{"formula": "triclinic Sc2Hf5Ti2N10", "sg": "P-1", "xc": "r2SCAN meta-GGA", "energy of formation [eV per atom]": -1.97}
{"formula": "triclinic Ag3PdIn2(SO4)6", "sg": "P-1", "xc": "r2SCANh", "energy of formation [eV per atom]": -1.31}
{"formula": "orthorhombic Rb2Sr2TiNb2O10", "sg": "Ccc2", "xc": "r2SCAN meta-GGA", "energy of formation [eV per atom]": -3.03}
{"formula": "Cs2Sc15In15Te32", "sg": "R-3m", "xc": "r2SCAN+rVV10", "energy of formation [eV per atom]": -0.97}
{"formula": "triclinic Ga9As8N", "sg": "P1", "xc": "HSE06 hybrid DFT", "energy of formation [eV per atom]": -0.37}
{"formula": "Al3TaN4", "sg": "P3m1", "xc": "r2SCAN meta-GGA", "energy of formation [eV per atom]": -1.42}
{"formula": "orthorhombic FeNiP6", "sg": "Pna2_1", "xc": "r2SCAN meta-GGA", "energy of formation [eV per atom]": -0.30}
{"formula": "hexagonal KTa3InSb4", "sg": "P6/mmm", "xc": "r2SCAN meta-GGA", "energy of formation [eV per atom]": -0.23}